Calculated properties

PBE0-D3(BJ)//ωB97X-D3(BJ) gives the gas-phase protolysis Ir(EtCp)(CO)2 + HCl → IrCl(CO)2 + EtCpH (EtCpH: 1-ethylcyclopentadiene) (remark: the same calculation in ωB97M-V missed its lab check on transition metals' reaction enthalpies) a ΔrH(298 K) of 98.6 kJ mol⁻¹.
ωB97M-V//ωB97X-D3(BJ) gives the gas-phase reaction MoOCl2F2 + HF → MoOClF3 + HCl (remark: this method missed its lab check on transition metals' reaction enthalpies) a ΔrH(298 K) of -20.5 kJ mol⁻¹, a ΔG_rxn (100 °C, 1 bar) of -23.5 kJ mol⁻¹, a ΔG_rxn (200 °C, 1 bar) of -24.3 kJ mol⁻¹, a ΔG_rxn (300 °C, 1 bar) of -25.1 kJ mol⁻¹ and a ΔG_rxn (400 °C, 1 bar) of -25.9 kJ mol⁻¹.
ωB97M-V//ωB97X-D3(BJ) predicts that the gas-phase protolysis Pt(CH3)CpCl2 + HCl → PtCpCl3 + CH4 (remark: this method missed its lab check on transition metals' reaction enthalpies) has a ΔrH(298 K) of -11.8 kJ mol⁻¹, a ΔG_rxn (100 °C, 1 bar) of -15.4 kJ mol⁻¹, a ΔG_rxn (200 °C, 1 bar) of -16.0 kJ mol⁻¹, a ΔG_rxn (300 °C, 1 bar) of -16.5 kJ mol⁻¹ and a ΔG_rxn (400 °C, 1 bar) of -16.8 kJ mol⁻¹.
r²SCAN-D4//ωB97X-D3(BJ) gives the gas-phase reaction Zr(NH2)F3 + NH3 → Zr(NH2)2F2 + HF (remark: the same calculation in ωB97M-V missed its lab check on transition metals' reaction enthalpies) a ΔrH(298 K) of 117.5 kJ mol⁻¹.